Q: What does DFT (r2SCAN) give for Zn₃Mg₃S₄Se₂ (P3m1)?
A: The lattice constant a is 3.971 angstrom and the c-axis length is 19.52 angstrom.

Task: estimate the hybrid DFT (HSE06) result for neutral antisite Zn on the Mg sublattice (Zn_Mg) (4-fold site) in Sn₂ZnMg₃O₈ (Imm2) (28-atom host supercell).
Answer: calculated largest energy gap near the Fermi level 4.103 eV and calculated energy separation between the highest filled and lowest empty states 4.103 eV

Q: What does DFT (r2SCAN) give for a (010) slab of Ni₂Pd₃ (C2/c) (thickness t = 13.1 Å)?
A: The mean nearest-neighbor separation is 2.553 angstrom, the slab thickness d between the centres of the outermost atoms is 11.96 angstrom and the shortest nearest-neighbor distance is 2.443 angstrom.

Task: estimate the HISS result for the (010) surface of Ag2HgGeS3Te (Cm) (8.0 Å film).
Answer: calculated band-gap energy 2.58 eV

Task: estimate the hybrid DFT (HSE06) result for the (11-20) surface of Rh3NiAl6 (P3m1) (4.1 Å film) (remark: doubtful: it includes the strain energy of another functional's geometry).
Answer: surface energy σ 1.74 J/m^2

Task: estimate the HISS result for a (112̄0) slab of MnYCsBr₆ (P312) (thickness t = 14.0 Å).
Answer: net spin moment 0.56 μ_B/atom

Q: What does CHGNet 0.3.0 (machine-learned potential) give for the (010) surface of V4W5 (C2/m) (4.3 Å film)?
A: The surface energy σ is 2.36 J/m^2.

Task: estimate the DFT (PBEsol) result for In₂AuPd₂ (P4/mbm).
Answer: density of states within about 0.2 eV of the Fermi energy 0.319 states/eV per atom

Task: estimate the AM05 result for Al₂Pd₄Mg₃ (P3̄m1).
Answer: density of states within about 0.4 eV of the Fermi energy 0.378 states/eV per atom

Task: estimate the DFT (PBEsol) result for a (110) film of MgTiZn2 (about 9 Å thick, with Cd for the outermost Mg).
Answer: mean nearest-neighbor separation 2.680 angstrom, thickness between the outermost atoms 7.078 angstrom and nearest-neighbour distance from a substitution site to the rest of the slab 2.760 angstrom

Q: What does DFT (PBEsol) give for a neutral vacancy on the O sublattice (V_O) in NiBa₃N₂O (P4/mmm) (28-atom host supercell) (remark: doubtful: the moment doesn't fit the electron count, so bands are partly filled on this k-mesh)?
A: The density of states within about 0.4 eV of the Fermi energy is 0.421 states/eV per atom, the spin polarization around the Fermi energy is -28.73 %, the total magnetization of the cell is 5.819 μB and the maximum local spin moment is 0.815 μB.

Q: What does DFT (PBEsol) give for a (112̄0) slab of InAuNi₂Sb (P3m1) (thickness t = 6.3 Å)?
A: The density of states within about 0.2 eV of the Fermi energy is 0.701 states/eV per atom.

Task: estimate the hybrid DFT (HSE06) result for Bi substituting for Ag in AgAlTe2 (I-42d) (1 in 8).
Answer: calculated largest energy gap near the Fermi level 1.096 eV and calculated energy separation between the highest filled and lowest empty states 1.096 eV
Measurements on undoped AgAlTe2 (chalcopyrite, I-42d) find a band gap of 2.27 eV (direct).

Q: What does DFT (r2SCAN) give for TlKSe₂ (I4/mcm)?
A: The heat of formation is -0.81 eV atom⁻¹.

Q: What does DFT (r2SCAN) give for a (110) slab of Al₄NiPtIr₂ (P4mm) (thickness t = 8.3 Å)?
A: The surface energy σ is 1.81 J/m^2.

Task: estimate the r²SCAN+D3(BJ)-ATM result for the (110) surface of CdZnS2 (Pmc21) (10.2 Å film).
Answer: surface energy σ 0.54 J/m^2

Q: What does r²SCAN+D4 give for Ba₂SiS₄ (P2₁/m)?
A: The calculated largest energy gap near the Fermi level is 3.560 eV and the calculated energy separation between the highest filled and lowest empty states is 3.560 eV.

Task: estimate the hybrid DFT (HSE06) result for a (112̄0) slab of FeNi₃ (R3̄m) (thickness t = 6.2 Å).
Answer: calculated band-gap energy 0.00 eV

Q: What does DFT (r2SCAN) give for a (110) slab of NaKRbSb (F4̄3m) (thickness t = 14.4 Å)?
A: The ionization potential (IP) is 2.23 eV.

Task: estimate the r²SCAN+rVV10 result for a neutral vacancy on the Co sublattice (V_Co) in Co₂TaTi (P4/mmm) (pure-element reservoirs, 32-atom supercell).
Answer: E_f 1.53 eV

Q: What does DFT (r2SCAN) give for neutral antisite Mn on the Ag sublattice (Mn_Ag) in AgPd₉Mn₂ (P4/mmm) (48-atom host supercell)?
A: The density of states within about 0.4 eV of the Fermi energy is 0.730 states/eV per atom, the spin polarization around the Fermi energy is -23.88 %, the total magnetization of the cell is 48.11 μB and the maximum local spin moment is 4.332 μB.

Q: What does hybrid DFT (HSE06) give for a Ni substitutional on Si (Ni_Si) (next to 3 Ru, 4 Sc and 2 Ti) in Ru₃TiSc₂Si₃ (Cm) (site fraction 1/9)?
A: The energy of substitution is 1.37 eV.

Task: estimate the SevenNet-l3i5 (machine-learned potential) result for Zn₂Hg₂STe₃ (Cm).
Answer: lowest optical-branch frequency at the BZ center (negative for an imaginary mode) 18.80 cm-1

Q: What does DFT (r2SCAN) give for a (100) slab of ZnP₂ (Pna2₁) (thickness t = 13.8 Å)?
A: The ionization potential (IP) is 5.18 eV.

Q: What does DFT (r2SCAN) give for a neutral vacancy on the Co sublattice (V_Co) (next to 5 Co and 7 Ni) in NiCo (Pmmn) (24-atom host supercell)?
A: The avg. 1NN radial relaxation around the defect (+ outward, − inward) is -0.021 angstrom and the displacement d_max of the most displaced host atom is 0.037 angstrom.

Task: estimate the rVV10 result for NbFeS5 (P21/m) (remark: doubtful: the cell's symmetry or starting geometry may have kept it from a lower structure).
Answer: spin polarization around the Fermi energy 8.96 % and maximum local spin moment 0.569 μB

Task: estimate the hybrid DFT (HSE06) result for a neutral vacancy on the Al sublattice (V_Al) (14-fold site) in Al₈Ni₄Ca (C2/m) (pure-element reservoirs, 26-atom supercell) (remark: doubtful: it includes the strain energy of another functional's geometry).
Answer: E_f 1.90 eV

Q: What does DFT (r2SCAN) give for a (101) slab of RhRuZr₄ (P4/mmm) (thickness t = 6.2 Å)?
A: The density of states within about 0.2 eV of the Fermi energy is 0.829 states/eV per atom.

Task: estimate the DFT (PBEsol) result for a (001) slab of Zr₂N (I4₁/amd) (thickness t = 7.1 Å).
Answer: electron work function 3.28 eV

Q: What does DFT (r2SCAN) give for a (0001) slab of corundum-type In₂O₃ (thickness t = 4.9 Å)?
A: The electron affinity χ is 4.05 eV.
In the lab, In2O3 (Ia-3) shows an electron affinity of 4.5 eV.

Task: estimate the r²SCAN+D3(BJ) result for WTaS₃Te (Cm).
Answer: volume per atom 20.5 Å³ per atom

Q: What does HSE03 give for Pt₄S₃Te₅ (P3m1)?
A: The density of states within about 0.4 eV of the Fermi energy is 0.280 states/eV per atom.